Simulation summary

Compound & Symmetry & Functional & Remark & Formation energy referenced to the P-4m2 phases of La₂CdZnSb₂O₂ and La₂CdZnP₂O₂ [meV/atom] \\
\hline
orthorhombic Zn₂Cd₂La₄SbP₃O₄ & Fmm2 & r2SCAN & doubtful: it includes the strain energy of another functional's geometry & 13.23 \\